First-principles data

Task: estimate the r2SCAN+rVV10 result for cesium uranium titanium telluride (CsUTiTe5) [Pmma].
Answer: elastic constant (C11) 85.6 GPa, elastic constant (C12) 10.3 GPa, elastic constant (C13) 16.1 GPa, elastic constant (C22) 33.1 GPa, elastic constant (C23) 13.5 GPa and elastic constant (C33) 50.5 GPa

Task: estimate the r2SCAN+rVV10 result for Tl3SbS3 [R3m].
Answer: elastic constant (C11) 41.2 GPa, elastic constant (C12) 13.8 GPa, elastic constant (C13) 18.8 GPa, elastic constant (C33) 36.0 GPa, elastic constant (C44) 9.9 GPa and elastic constant (C14) -0.4 GPa

Q: What does r2SCAN give for Rh2ZnIn5 [P42/m]?
A: The elastic constant (C11) is 155 GPa, the elastic constant (C12) is 59.9 GPa, the elastic constant (C13) is 72.7 GPa, the elastic constant (C33) is 115 GPa, the elastic constant (C44) is 55.3 GPa and the elastic constant (C66) is 45.6 GPa.

Q: What does r2SCAN give for La10Si8O3 [P6/mmm]?
A: The elastic constant (C11) is 134 GPa, the elastic constant (C12) is 49.2 GPa, the elastic constant (C13) is 52.4 GPa, the elastic constant (C33) is 194 GPa and the elastic constant (C44) is 55.3 GPa.